DFT results

hexagonal TaIrRh (10$\bar{1}$0) (space group P6$_3$/mmc, no. 194), slab thickness = 15.2 Å
functional: vdW-DF2
remark: doubtful: it includes the strain energy of another functional's geometry
surface energy σ: 1.87 J/m2

cubic ZrPdNiSn (110) (space group F$\bar{4}$3m, no. 216), slab thickness = 9.1 Å
functional: vdW-DF3-opt2
remark: doubtful: it includes the strain energy of another functional's geometry
surface energy σ: 1.57 J/m2

tetragonal Ti$_3$RhPt$_2$ (101) (space group P4/mmm, no. 123), slab thickness = 10.9 Å
functional: r2SCAN meta-GGA
surface energy σ: 2.25 J/m2

tetragonal Ni$_2$AuCu (100) (space group I$\bar{4}$m2, no. 119), slab thickness = 5.5 Å
functional: EAM (force field)
surface energy σ: 1.49 J/m2

orthorhombic ScFeCo$_2$Sb$_2$ (010) (space group Pmn2$_1$, no. 31), slab thickness = 8.2 Å
functional: MACE-MPA-0 (machine-learned potential)
surface energy σ: 1.07 J/m2

tetragonal ScZrGe (001) (space group P4/nmm, no. 129), slab thickness = 7.5 Å
functional: r²SCAN+rVV10
remark: doubtful: it includes the strain energy of another functional's geometry
surface energy σ: 1.16 J/m2

Zr2AlC (space group R-3m), (11-20) surface, 9.9 Å film
functional: r2SCAN meta-GGA
surface energy σ: 2.22 J/m2

tetragonal NbNi (110) (space group P4/mmm, no. 123), slab thickness = 7.6 Å
functional: r2SCAN meta-GGA
surface energy σ: 2.43 J/m2

CaNiO3 (space group I4/mcm), (100) surface, 7.6 Å film
functional: DFT (PBEsol)
remark: doubtful
surface energy σ: 0.98 J/m2

orthorhombic Mo$_2$Co$_3$Si$_4$ (010) (space group Imm2, no. 44), slab thickness = 5.8 Å
functional: r2SCAN meta-GGA
surface energy σ: 2.56 J/m2

orthorhombic La$_2$TaN$_3$O (100) (space group Immm, no. 71), slab thickness = 9.9 Å
functional: DFT-LDA
remark: doubtful: it includes the strain energy of another functional's geometry
surface energy σ: 1.46 J/m2

orthorhombic ZrRuAl (100) (space group Cmcm, no. 63), slab thickness = 8.2 Å
functional: optB88-vdW
remark: doubtful: it includes the strain energy of another functional's geometry
surface energy σ: 2.08 J/m2

tetragonal SrCaSi$_4$ (100) (space group I$\bar{4}$m2, no. 119), slab thickness = 10.8 Å
functional: DFT (PBEsol)
surface energy σ: 0.89 J/m2

trigonal CaMg$_5$As$_4$ (11$\bar{2}$0) (space group P$\bar{3}$m1, no. 164), slab thickness = 4.3 Å
functional: HSE06 hybrid DFT
surface energy σ: 0.73 J/m2

AuAl (space group P4/nmm), (001) surface, 10.5 Å film
functional: PET-OMAD-S (machine-learned potential)
surface energy σ: 1.05 J/m2

Sr2ZrTiO6 (space group I4/m), (100) surface, 11.2 Å film
functional: MACE-MPA-0 (machine-learned potential)
surface energy σ: 0.90 J/m2